Simulation summary

compound & case & method & result \\
\hline
ligand redistribution ScBr3(g) + AlH(CH3)2(g) → ScHBr2(g) + Al(CH3)2Br(g) & - & ωB97X-D3(BJ) & length of the reacting Sc–Br bond in the first reactant 2.41 angstrom; Mayer bond order of the reacting Sc-Br bond in the first reactant 1.12; Hirshfeld charge of Sc in the first reactant 0.59 e; second reactant's reacting Al–H bond length 1.59 angstrom; Mayer bond order of the second reactant's reacting aluminum–hydrogen bond 0.94; Hirshfeld atomic charge q(Al) in the second reactant 0.55 e \\
an intermediate of the gas-phase ligand exchange ScBr3 + BH3 → ScHBr2 + BH2Br & singlet, with both the old and the new bonds & ωB97X-D3(BJ) & interatomic distance R(Sc-Br) for the bond cleaved during the reaction 2.55 angstrom; Sc-Br Mayer bond order (bond broken by the reaction) 0.63; interatomic distance R(B-H) for the bond cleaved during the reaction 1.23 angstrom; B-H Mayer bond order (bond broken by the reaction) 0.77; Sc-H internuclear distance for the bond formed in going from reactants to products 2.14 angstrom; Sc-H Mayer bond order (bond formed by the reaction) 0.20 \\